DFT results

compound	symmetry	case	functional	result	observed
NbPt3	Pm-3m	+1% biaxial strain in the (001) plane	HSE06	theoretical band gap Eg 0.0 eV	-
NaSr2LaSe4	P2/m	-0.5% biaxial strain in the (001) plane	HSE06	theoretical Eg^dir 2.262 eV	-
Na2CaHfTe4	P2/m	at 4 GPa	PET-MAD-S 1.6 (machine-learned potential)	wavenumber of the lowest-lying optical phonon at the Brillouin zone centre (negative if imaginary) 44.84 cm⁻¹	-
rhombohedral graphite (C)	R-3m	-	r2SCAN+rVV10	unit cell dimension a 2.457 Å; length of lattice vector c 10.03 Å; mass per unit volume 2.282 g/cm^3; average nearest-neighbour interatomic distance 1.419 Å; shortest C–neighbor distance in the first coordination shell 1.419 Å; largest C–ligand distance in the first coordination shell 1.419 Å	a = 2.456, c = 10.044 Å (graphite, rhombohedral, hexagonal axes); C (hexagonal diamond (lonsdaleite, 2H), P63/mmc): density 3.52 g/cm³ (theoretical density from lattice constants)
Ga2AlN2As	Cm	-	PET-OMAD-S (machine-learned potential)	wavenumber of the lowest-lying optical phonon at the Brillouin zone centre (negative if imaginary) 121.1 cm⁻¹	-
La2CuNi2	Immm	-	PBEsol	D(E) averaged from about 0.2 eV below to about 0.2 eV above EF 0.806 states/eV per atom; G_VRH 19.60 GPa; isotropic Young's modulus in the Voigt–Reuss–Hill (VRH) scheme 54.60 GPa; unscreened plasma energy averaged over polarisation directions 3.827 eV; ρ × λ (directional average) 12.57 10⁻¹⁶ Ω m²; ν_VRH 0.393	-
Rh	R-3m	-	r²SCAN	ab-plane ρ × λ 4.005 10⁻¹⁶ Ω m²; ρλ product along [001] 4.367 10⁻¹⁶ Ω m²	-
TlBiTe2	R3m	-	PET-OMat-S (machine-learned potential)	mean atomic volume 37 A^3/atom	-
Ti3VO6	R3	-	PBEsol	mean atomic volume 10 A^3/atom	-
RhGeO4	Cmmm	-	LDA	D(E) averaged from about 0.2 eV below to about 0.2 eV above EF 0.476 states/eV per atom	-
Zn5S2Se3	Imm2	+2.4% uniaxial strain along [010], other dimensions held	Stillinger-Weber (force field)	strain energy Es 4.629 meV atom⁻¹; σ (uniaxial, tension positive) 2.859 GPa	-
Na2AuCoO4	Cm	+1.5% biaxial strain in the (100) plane	AM05+U	largest atomic spin magnetic moment 1.718 μ_B	-
Hf3C2N	P-3m1	-	HSE06	D(E) averaged from about 0.2 eV below to about 0.2 eV above EF 0.127 states/eV per atom; G_VRH 204.1 GPa; isotropic Young's modulus in the Voigt–Reuss–Hill (VRH) scheme 484.6 GPa; elastic stiffness c11 532.0 GPa; elastic stiffness c12 124.7 GPa; elastic stiffness c13 122.5 GPa	-
LiAgPb2I6	R3	at 2 GPa	r²SCAN	theoretical band gap Eg 2.8 eV	-
CsNaPH	P3m1	at 3 GPa	r²SCAN	relative change in volume ΔV/V0 -13.32 %	-
In3NAs2	P3m1	-	WC	theoretical band gap Eg 0.0 eV	-
Zn4SSeTe2	P3m1	-	PBEsol	heat of formation -0.5 eV atom⁻¹	-
SnSi3	R3m	-	r²SCAN	mean atomic volume 24 A^3/atom	-
Al6P5As	P-4m2	-1.6% uniaxial strain along [001]	RS-DDH	theoretical Eg^dir 2.065 eV	-
Mn2N	P63/mmc	at 6 GPa	PBEsol	mean atomic volume 8 A^3/atom	-
MgGa2SiO6	R3	-	DD-r2SCANH	theoretical Eg^dir 7.340 eV	-
V4CoZn	P4/mmm	-	HSE06	D(E) averaged from about 0.2 eV below to about 0.2 eV above EF 0.790 states/eV per atom	-
Mg2CdZnTe4	Cm	-0.75% uniaxial strain along [010]	TASK	theoretical Eg^dir 2.802 eV	-
CaLaZr2O6	R32	on the lattice of CaLaTi2O6	HSE12s+SOC	theoretical band gap Eg 0.0 eV	-
HfTi2Au2NiAl3	Amm2	on the lattice of HfTi2Rh2NiAl3	r²SCAN	D(E) averaged from about 0.2 eV below to about 0.2 eV above EF 0.614 states/eV per atom	-
Ga5P3Se3	Pmm2	-	HSE06	theoretical band gap Eg 1.6 eV	-
TaGe	Fdd2	-	LDA	mean atomic volume 17 A^3/atom	-
BaSr2Ga	P4/mmm	-	HSE06	B0 15 GPa	-
AgCu2AsS4	I-42m	-	TASK	theoretical band gap Eg 0.7 eV	-
Cs2Au2Te5Se	C2	-	r²SCAN	harmonic mean of the directional hole effective masses 0.658 m_0; maximum zone-centre phonon frequency ω_max of the modelled cell 187.3 cm⁻¹; ΔE_mix vs. C2/c CsAuSe3 and C2/c CsAuTe3 6.638 meV atom⁻¹	-
c-Zr3N4	I-43d	+1% biaxial strain in the (110) plane, other dimensions held	PBEsol	strain energy Es 3.710 meV atom⁻¹; average of the two in-plane principal stresses (tension taken as positive) 5.307 GPa	-
V3CrW2	Amm2	-	SevenNet-0 (machine-learned potential)	mean atomic volume 14 A^3/atom	-